We ran RPA on InBr3 [C2/m, No. 12] (lattice parameters and atomic positions from r2SCAN+rVV10) and found that its atomisation energy per atom is 2.48 eV atom⁻¹. In the lab, it shows a cohesive energy of 2.59 eV per atom (heats of formation).
When CeB6 [Pm-3m] is calculated with DFT (r2SCAN), the atomisation energy per atom is 6.44 eV atom⁻¹.
When Fe2VSn [Fm-3m, No. 225] is calculated with r²SCAN+rVV10, the atomisation energy per atom is 4.55 eV atom⁻¹.
We ran DFT (r2SCAN) on tetragonal CeC2 and found that its atomisation energy per atom is 6.71 eV atom⁻¹.
When tetradymite-type Sb2Te2Se [R-3m, No. 166] is calculated with DFT (r2SCAN), the atomisation energy per atom is 2.62 eV atom⁻¹.
We ran AFQMC on Sr(OH)2 [Pnma, No. 62] (geometry optimized with r2SCAN) and found that its atomisation energy per atom is 4.36 eV atom⁻¹.
When ThS [Fm-3m] is calculated with DFT (r2SCAN), the atomisation energy per atom is 6.49 eV atom⁻¹. When it is measured, the cohesive energy is 6.55 eV per atom (heat of atomization).
When CaI2 [P-3m1, No. 164] is calculated with r²SCAN+rVV10, the atomisation energy per atom is 3.56 eV atom⁻¹. Experiment gives it a cohesive energy of 221.3 kcal/mol.
When tetragonal Ru2Ge3 is calculated with r²SCAN+rVV10, the atomisation energy per atom is 5.45 eV atom⁻¹.
We ran r²SCAN+rVV10 on Rb3Nb2AsSe11 [Cc] and found that its atomisation energy per atom is 3.74 eV atom⁻¹.
When KNb3O8 [Cmcm] is calculated with DFT (r2SCAN), the atomisation energy per atom is 6.42 eV atom⁻¹.
We ran DFT (r2SCAN) on RbCu2VS4 [Ama2, No. 40] and found that its atomisation energy per atom is 4.10 eV atom⁻¹.